Formula; Space group; System; Method; Remark; Result; lab value
MnAuGa; P63/mmc; -; PET-OMat-S (machine-learned potential); without LO-TO splitting; highest phonon wavenumber at q = 0 (without LO–TO splitting) 200 cm⁻¹; -
Al3InS6; Cm; +3% biaxial strain in the (001) plane; SCAN+rVV10; -; volume per atom 26 Å^3/atom; -
ZrTi₂Co₆Sn₃; Immm, #71; -; PBEsol; -; magnetic moment per atom 0.5 Bohr magnetons per atom; -
Al₂B₃As₃Sb₂; Imm2, #44; at 16 GPa; r2SCAN+D4; doubtful: the result may owe much to the strain of another method's geometry; density of states within about 0.2 eV of the Fermi energy 0.173 states/eV per atom; -
θ-MnN; I4/mmm; -; HSE06; -; "density of states within about 0.4 eV of the Fermi energy 0.205 states/eV per atom; highest spin magnetic moment among all atomic sites 3.738 μB"; MnN (θ, tetragonally distorted rocksalt, I4/mmm): ordered moment 3.3 μB (for Mn, 298 K, neutron powder diffraction)
Ca₂MgSe₃; Immm, #71; -; r²SCAN; -; volume per atom 24 Å^3/atom; -
BaLaCu₂As₂; P3̄m1, #164; -; HSE06; -; density of states within about 0.2 eV of the Fermi energy 0.483 states/eV per atom; -
CuHg₂ScTe₄; Cm, #8; -; MACE-MPA-0 (machine-learned potential); -; compression modulus 35 GPa; -
cadmium metatantalate; C2/m, #12; -; r2SCAN+rVV10; -; theoretical Eg (direct) 4.306 eV; -
Sr₄NiPtCu₂P₄; Imm2, #44; +2% biaxial strain in the (001) plane, other dimensions held; r²SCAN; -; "average nearest-neighbor distance ⟨dNN⟩ 2.604 angstrom; minimum first-shell distance around P 2.222 angstrom; longest P bond length in the first coordination shell 2.446 angstrom"; -
hafnium triselenide; P2₁/m, #11; +1.5% uniaxial strain along [010], other dimensions held; rVV10; -; "strain energy Es 2.039 meV/atom; stress along the uniaxial loading direction (positive for tension) 1.780 GPa"; -
tilasite (CaMgAsO₄F); -; at 8 GPa; r²SCAN; without LO-TO splitting; highest phonon wavenumber at q = 0 (without LO–TO splitting) 902 cm⁻¹; -